Computed values

Crystal & Space group & Functional & Cell volume per atom [Å^3/atom] \\
\hline
Zn3S2Se & I-4m2 & PET-OMat-S (machine-learned potential) & 21.3 \\